compound & case & method & remark & result \\
\hline
adsorbed palladium cluster of 4 atoms on clean RuAl(110) & without surface reaction & r²SCAN+rVV10 & this method missed its lab check; the program warned about an electronic state; the slab's magnetism may be an artefact & E$_{upright}$/heaped − E$_{flat}$ 1.62 eV \\
W lattice diffusion in face-centred cubic Ir & - & PBEsol & the same calculation in r2SCAN missed its lab check & excess energy of W on a substitutional site over the most favorable W configuration there 0.00 eV; energy of the W_Ir–V_Ir pair relative to the most stable W state there 1.82 eV \\